DFT results

Crystal, Case, Method, Remark, "Br 3d5/2 core-level binding energy (CLBE, Fermi-level reference, aligned to one measured peak) [eV]"
Ir(111) with a quarter monolayer of O adsorbed at fcc hollows in a (2×2) pattern, "Br atom (bonded to Si) of intact adsorbed SiBr4, surface coverage 0.98 nm⁻²", RPBE ΔSCF on r²SCAN+rVV10 geometries, "its lab check passed, but had no case like this; at best metastable, as a reacted form is lower", 69.01